Calculated properties

Within DFT (r2SCAN), the (101) face of beta1-ZnNi (P4/mmm, No. 123) is found to have an OH adsorption energy (r2SCAN) of -0.32 eV, a ΔE_Cl* (r2SCAN) of -1.37 eV and a r2SCAN adsorption energy of Cl relative to that of OH of -1.048 eV.